DFT results

## Si [#194], hexagonal-diamond structure, in tension along [0001], other stresses relaxed
PBEsol results
Cauchy stress at 1% tensile strain: 1.96 GPa
Cauchy stress at 2.5% tensile strain: 4.77 GPa
Cauchy stress at 5% tensile strain: 9.08 GPa
Cauchy stress at 7.5% tensile strain: 12.9 GPa
Cauchy stress at 10% tensile strain: 16.0 GPa
Cauchy stress at 12.5% tensile strain: 18.4 GPa